- β-Ga2O3 (space group C2/m), Hf on Ga's site next to a vacancy of Ga, on the Ga site with 4 O neighbours at a mean 1.84 Å and the Ga site with 4 O neighbours at a mean 1.84 Å, net spin 1 μB at charge +1 and 2 μB at charge 0, in a metastable form at charge +1: DD-r2SCAN (remark: it has rearranged away from the named sites; one charge is never the lowest (negative U); may be a broken-symmetry spin state; its two charges lie on unlike sites) mass-weighted displacement ΔQ between the charge states (+1/0) 2.95 amu^½ Å, largest displacement of an atom between the charge states (+1/0) 0.21 Å
- IGZO (space group No. 10), hafnium-on-indium substitution next to an oxygen self-interstitial, cation-ordered structure, In site coordinated by 6 O, average distance 2.19 Å, total magnetic moment 0 μB for q = +1 and 1 μB for q = 0, metastable configuration for q = +1: HISS (remark: one charge is never the lowest (negative U)) mass-weighted displacement ΔQ between the charge states (+1/0) 4.27 amu^½ Å, largest displacement of an atom between the charge states (+1/0) 0.32 Å
- anatase TiO2 (space group I41/amd), Ni on Ti's site, net spin 0 μB at charge 0 and 1 μB at charge -1: HISS (remark: the same atoms are lower as another defect) mass-weighted displacement ΔQ between the charge states (0/-1) 1.41 amu^½ Å, largest displacement of an atom between the charge states (0/-1) 0.11 Å
- O vacancy near the SiO2 interface on the polar faces of 4H-SiC (model 3), 3.8 Å from interface 1 on the amorphous SiO2 side, Si-face (0001) 4H-SiC/SiO2 interface, bonded to 2 Si atoms: HSE06 (remark: one site in one model; includes a wider rearrangement of the stack; its rebonding leaves an atom further out short of a bond; not converged with the cell's size; this method missed its lab check; includes rebonding) mass-weighted displacement ΔQ between the charge states (+2/0) 19.5 amu^½ Å
- carbon (space group No. 227), substitutional rhodium dopant, spin magnetic moments of 1 and 0 μB in charge states 0 and -1, respectively: HSE06 (remark: the spin is unsure) mass-weighted displacement ΔQ between the charge states (0/-1) 2.23 amu^½ Å, largest displacement of an atom between the charge states (0/-1) 0.19 Å
- interstitial-type O defect near the boundary of non-crystalline Al2O3 on non-crystalline InGaZn4O7, depth of 0.1 Å in amorphous Al2O3 from interface 1, 2 O neighbor(s) in charge state +2, 2 Al and 3 Zn neighbor(s) in charge state -2: HSE06 (remark: one site in one model; includes a wider rearrangement of the stack; the defect moves or rebonds away from this site; not converged with the cell's size; this method missed its lab check; includes rebonding) mass-weighted displacement ΔQ between the charge states (0/-2) 12.7 amu^½ Å
- wurtzite beryllium oxide (space group No. 186), fluorine-on-oxygen substitution, net spin moment: 1 μB for charge -2, 0 μB for charge -3, metastable defect configuration for charge -2: r2SCAN (remark: it has rearranged away from the named sites; one charge is never the lowest (negative U)) mass-weighted displacement ΔQ between the charge states (-2/-3) 4.66 amu^½ Å, largest displacement of an atom between the charge states (-2/-3) 0.84 Å
- monoclinic HfO2 (space group P21/c), Y on Hf's site next to interstitial H, net spin 1 μB at charge +1 and 0 μB at charge 0: DD-r2SCAN mass-weighted displacement ΔQ between the charge states (+1/0) 3.55 amu^½ Å, largest displacement of an atom between the charge states (+1/0) 0.18 Å
- an O vacancy near the interface of amorphous SiO2 on monolayer MoS2, 4.0 Å into the amorphous SiO2 from interface 2, at a site bonded to 2 Si: HSE06+D3(BJ) (remark: one site in one model; one charge is only metastable; this method missed its lab check; includes rebonding) mass-weighted displacement ΔQ between the charge states (+2/+1) 10.4 amu^½ Å
- alpha-quartz silica (space group No. 154), carbon-on-oxygen substitution next to an interstitial copper atom, net spin moment: 1 μB for charge 0, 0 μB for charge -1, metastable defect configuration for charge 0: DD-r2SCAN mass-weighted displacement ΔQ between the charge states (0/-1) 8.30 amu^½ Å, largest displacement of an atom between the charge states (0/-1) 0.82 Å
- diamond cubic Si (space group Fd-3m), Al on Si's site next to Ga on Si's site, net spin 1 μB at charge -1 and 0 μB at charge -2: r2SCAN (remark: the pair isn't bound at some charges) mass-weighted displacement ΔQ between the charge states (-1/-2) 1.52 amu^½ Å, largest displacement of an atom between the charge states (-1/-2) 0.12 Å
- m-zirconium dioxide, platinum-on-zirconium substitution, spin magnetic moments of 0 and 1 μB in charge states 0 and -1, respectively: HISS (remark: one charge is never the lowest (negative U)) mass-weighted displacement ΔQ between the charge states (0/-1) 2.30 amu^½ Å, largest displacement of an atom between the charge states (0/-1) 0.30 Å